Crystal, Symmetry, System, Method, Result
MnFeAl₂Sn₂, "P4̄m2, #115", "-3.6% biaxial strain in the (001) plane, other dimensions held", PBEsol, mean distance to the closest neighbouring atom 2.533 Å; shortest Sn–neighbor distance in the first coordination shell 2.655 Å; largest Sn–ligand distance in the first coordination shell 3.283 Å
Mg₂BVO₆, "R3, #146", "-4.5% uniaxial strain along [11-20], other dimensions held", PBEsol, mean distance to the closest neighbouring atom 1.628 Å; shortest V–neighbor distance in the first coordination shell 1.689 Å; largest V–ligand distance in the first coordination shell 1.694 Å